Simulation summary

With r2SCAN meta-GGA, we obtain for orthorhombic Sc3HfPt4 (space group #47) an electric field gradient Vzz at Hf of 5.53 ×10²¹ V/m², a ηQ(Hf) of 0.35, a modulus of the hafnium nuclear quadrupole coupling e²Qq/h of 451 MHz and a frequency of the uppermost Hf NQR line of 95.4 MHz. Calculations on non-crystalline Fe56Ga9B35 (at.%) with r2SCAN meta-GGA (remark: a learned potential made the glass; the density missed its lab check) yield a modulus of elasticity in tension of 171.259 GPa. With r2SCAN meta-GGA, we obtain for orthorhombic Cu7Ag (space group #65) a lowest plasmon frequency of 9.44 eV. Calculations on holes in monoclinic ZnC4O4·2H2O (space group #15) with HSE06 + SOC (remark: The holes are so heavy that they may hop rather than move in bands, which the calculation assumes) yield a peak thermoelectric power factor per relaxation time at 300 K of 8.4 ×10¹⁰ W/(m K² s), a peak thermoelectric power factor per relaxation time at 600 K of 9.4 ×10¹⁰ W/(m K² s) and a peak thermoelectric power factor per relaxation time at 900 K of 9.8 ×10¹⁰ W/(m K² s). With r2SCAN meta-GGA, we obtain for Nb3Mn8Rh (space group P3m1) an energy above the hull (EAH) of 80 meV per atom. Calculations on rhombohedral ordered Mg0.5Hg0.5O (space group #166) with r2SCAN meta-GGA yield an electric field gradient Vzz at Hg of -78.7 ×10²¹ V/m² and a ηQ(Hg) of 0.00. Calculations on tetragonal BaPd4SbAs2 (space group #123) with r2SCAN meta-GGA yield a single-crystal elastic constant C44 of 18.2 GPa. Calculations on orthorhombic CuInTe2 (space group #31) with r²SCAN+rVV10 yield a √⟨u_a²⟩ of Te at 298 K of 0.119 Å, a r.m.s. amplitude of vibration of tellurium parallel to the b axis at 298 K of 0.115 Å and a u_rms,∥c(Te, 298 K) of 0.120 Å.